Simulation summary

With ωB97M-V//r2SCAN+rVV10, we obtain for the reaction Ga* + 3 F* + CH3SH(g) → Ga vacancy + GaF2(SCH3)(g) + HF(g) at a top Ga atom (originally bonded to 5 F) on fivefold site on the (01-12) surface of GaF3 (2.01 nm² cell) (remark: r2SCAN+rVV10 missed its lab check on which materials etch) an overall ΔE per removed atom of 4.26 eV.
Calculations on the etch reaction ScF3(s) + 3 NH3(g) → Sc(NH2)3(g) + 3 HF(g) of bulk solid ScF3 (Pm-3m) with ωB97M-V//r2SCAN+rVV10 (remark: only r2SCAN+rVV10 has a lab check's verdict) yield an overall ΔE per removed atom of 7.83 eV.